| Compound | System | Theory | Remark | Quadrupole coupling C_Q of ²H [MHz] | Field-gradient asymmetry η |
|---|---|---|---|---|---|
| amorphous InGaZnO4 | H atom (of a hydroxyl; nearest O at 0.977 and 1.94 Å; its O has Zn at 2.03 Å (which has 4 O), In at 2.19 Å (5 O), Zn at 2.42 Å (5 O)) at interstitial H (charge +1; as a hydroxyl; nearest metals Ga at 2.3 Å, Zn at 2.5 Å, Zn at 2.5 Å, In at 2.6 Å and Zn at 2.7 Å) | HSE06 on r²SCAN geometries | such values missed their lab check, which had only other elements; a learned potential made the glass | 0.256 | 0.06 |